{"compound": "Pca2_1 ZrO2 (101) slab in vacuum (8 cation layers)", "system": "polar axis ∥ c, 3 O_ads (peroxide)/37 Å² on each face", "method": "r²SCAN+rVV10", "remark": "not checked against measurements", "mean cation Bader charge in cation layer 7 (counted from the polarization's positive face) [e]": 2.65, "mean cation Bader charge in cation layer 8 (counted from the polarization's positive face) [e]": 2.64}
{"compound": "gaseous TiCl(OEt)", "system": "name: chloro(ethoxo)titanium", "method": "ωB97M-V//ωB97X-D3(BJ)", "Ti 3d share of the orbital emptied by vertical ionization [%]": 52, "Ti 4s share of the orbital emptied by vertical ionization [%]": 43, "root-mean-square radius of the orbital emptied by vertical ionization [Å]": 1.5}